PBEsol on r2SCAN geometries gives an O vacancy (1.9 Å into the monoclinic HfO2(010) from the electrode's outer plane; nearest its centre are Hf at 2.0 Å, Hf at 2.0 Å and W at 2.0 Å) in a stack of monoclinic HfO2(010) between W(110) electrodes with 5.6 more O per nm² (remark: atoms' shifts narrowly missed their lab check; one small model of the interface) an initial-state ΔBE(W 4f) due to the defect (avg. of 2 atoms, 3.5 Å from defect center) of 0.01 eV and an initial-state Hf 4f BE with the defect minus that without it, for one atom 3.7 Å from the defect center of 0.02 eV.
rev-vdW-DF2 with HSE06 band edges gives a Mn dopant on a Cd site in hawleyite (cadmium sulfide) (using elemental reference phases for the atomic chemical potentials) (remark: not checked against measurements) a defect formation energy with EF halfway between the VBM and CBM of 0.04 eV and a defect charge state q (EF at midgap) of 0.00 e.
rev-vdW-DF2 gives the reaction Ru(C6H6)(chd)* → Ru(cyclo[CCHCHCHCHCH])(chd)* + H* on Ru(10-15) (chd: 1,3-cyclohexadiene) (remark: this method missed its lab check; an adsorbate's ring lies on the surface, and has nearly left its metal) an intrinsic activation energy of the surface step, from the adsorbed reactant of 0.24 eV.
r2SCAN with semicore states gives a Ga atom (bonded to 4 O at 1.81 to 1.87 Å) (the higher in coupling of 2 such) in non-crystalline In–Ga–Zn oxide with [In]:[Ga]:[Zn] = 1:3:2 (undefected host, quenched structure no. 8) (remark: such values missed their lab check; a learned potential made the glass) a nuclear quadrupole coupling constant C_Q of ⁷¹Ga of 16.2 MHz.
DD-PBE0 on HSE06 geometries gives a Ga dopant on a Zr site complexed with a Sc dopant on a Zr site in monoclinic zirconia (charge -1, spin 1/2, about C1 symmetry, nucleus: Ga with 6 O at 1.92 to 2.11 Å, part of the defect, 2.11 Å from the atom with the most spin) (remark: this charge is never the stable one) a ⁶⁹Ga quadrupole coupling constant of 20.3 MHz and an integrated spin magnetization in the atom's Voronoi volume of -0.007 electrons.
r2SCAN+rVV10 predicts that substitutional Al on the Mo site next to S vacancy in freestanding 2H-MoS₂ monolayer (remark: such values missed their lab check) has a charge-state transition level (+/0) referenced to the VBM of 0.02 eV, a charge-state transition level (+/0) under the CBM of 1.75 eV, a vacuum-aligned ε(+1/0) of -6.14 eV, a charge-state transition level (0/-) referenced to the VBM of 0.96 eV, a charge-state transition level (0/-) under the CBM of 0.81 eV and a vacuum-aligned ε(0/-1) of -5.20 eV.
r2SCAN meta-GGA predicts that an O atom (bonded to 3 In and 1 Zn; 3.20 Å from the defect) at an O vacancy holding two H (charge 0; as two H on metals; the missing O was bonded to 4 In; nearest metals In at 1.7 Å, In at 2.4 Å, In at 2.4 Å, In at 2.8 Å and Zn at 3.7 Å) in amorphous oxide of In and Zn in the atomic ratio 2:1 (remark: such values missed their lab check; a learned potential made the glass; includes a lasting rearrangement of the glass) has a ¹⁷O quadrupolar coupling constant C_Q of 1.65 MHz and an EFG asymmetry parameter η of 0.52.
r2SCAN+rVV10 gives a free-standing Hf₀.₅Zr₀.₅O₂ slab (parent phase: tetragonal P42/nmc, orientation: (101), cation layers: 6) (indexed on a 3.6 × 3.6 × 5.2 Å cell, Hf and Zr in alternate planes, 1×2 cell, bare, doped with 2 La for Hf and 1 O vacancy per 90 Å² cell, dopants in the outermost cation layer at the face with the lower vacuum level before doping) (remark: not checked against measurements) a ⟨ECoN⟩ of La of 6.85, an average nearest-neighbor bond length of La of 2.452 Å, a mean Bader charge qB of lanthanum of 2.17 e, a distance between the two closest La atoms of 7.17 Å, a closest La-to-O-vacancy distance of 3.88 Å and an average bond vector change in regions remote from the dopants of 0.06 Å.